Computed values

r²SCAN ΔSCF run on amorphous 1:2:1 indium-gallium-zinc oxide, Zn atom (neighbours O at 1.91, 1.94 and 2.00 Å; H at 1.71 Å; nearest metal Ga at 2.86 Å; 1.71 Å from the defect) at an O vacancy holding two H (charge +2; as one H on metal and a hydroxyl; the missing O was bonded to 1 Ga and 3 Zn; nearest metals Zn at 1.8 Å, Zn at 1.9 Å, Zn at 2.1 Å, Ga at 2.4 Å and In at 3.4 Å) (remark: not checked against measurements; a learned potential made the glass; without the cell's charged background, about 0.2 eV higher per unit of positive charge) finished: Zn 2p BE shift vs. mean Zn BE of the defect-free film = 0.40 eV
r²SCAN ΔSCF run on amorphous InGaZnO4 generated with a cooling rate of 3 K/ps, Zn atom (neighbours O at 1.92, 1.99, 2.01 and 2.25 Å; nearest metal Zn at 3.04 Å; 3.04 Å from the defect) at an O vacancy (charge +2; the missing O was bonded to 1 In, 1 Ga and 2 Zn; nearest metals Zn at 1.8 Å, Zn at 1.8 Å, Ga at 2.7 Å, In at 3.0 Å and Zn at 3.0 Å) (remark: not checked against measurements; a learned potential made the glass; includes a lasting rearrangement of the glass; without the cell's charged background, about 0.2 eV higher per unit of positive charge) finished: Zn 2p BE shift vs. mean Zn BE of the defect-free film = 0.70 eV
r²SCAN ΔSCF run on amorphous 4:2:3 indium-gallium-zinc oxide, Zn atom (neighbours O at 1.89, 1.97, 2.04 and 2.11 Å; nearest metal Ga at 2.84 Å), no defects, quench #5 (remark: not checked against measurements; a learned potential made the glass) finished: Zn 2p BE shift vs. mean Zn BE of the defect-free film = 0.71 eV
HSE06 ΔSCF on r²SCAN geometries run on amorphous 3:2:1 indium-gallium-zinc oxide, Zn atom (neighbours O at 1.93, 2.01, 2.09, 2.15 and 2.21 Å; nearest metal In at 3.07 Å), no defects, quench #1 (remark: not checked against measurements; a learned potential made the glass) finished: Zn 2p BE shift vs. mean Zn BE of the defect-free film = -0.11 eV